Calculated properties

Task: estimate the ωB97M-V//ωB97X-D3(BJ) result for the gas-phase ion-pair formation e⁻ + Ru(allyl)Br(CO)2 → RuBr(CO)2⁻ + allyl⁺ + e⁻ (remark: not checked against measurements).
Answer: 0 K thermochemical threshold energy 7.77 eV

Task: estimate the r²SCAN-D4//ωB97X-D3(BJ) result for SiF2⁻ formation through loss of neutral SiH3O in DEA to gaseous SiF2(OSiH3) (remark: not checked against measurements).
Answer: 0 K thermochemical threshold energy 3.27 eV

Q: What does CCSD(T)//ωB97X-D3(BJ) give for the CH + Cl⁺ + 2e⁻ channel in the electron ionization of gas-phase CHCl (remark: a ground state's spin is unsure; spin-contaminated)?
A: The 0 K thermochemical threshold energy is 16.84 eV.

Task: estimate the B2GP-PLYP-D3(BJ)//ωB97X-D3(BJ) result for the gas-phase dissociative ionization e⁻ + NbF4Cl → NbF4⁺ + Cl + 2 e⁻ (remark: not checked against measurements).
Answer: 0 K thermochemical threshold energy 11.80 eV